Simulation summary

[PBEsol] LaAg4Cd7 (I41/a, No. 88): lowest Γ-point optical vibrational wavenumber = 30 cm-1, maximum zone-center phonon frequency without the nonanalytic correction = 174 cm-1, ν(La) for oscillation in unison with its own images = 72 cm-1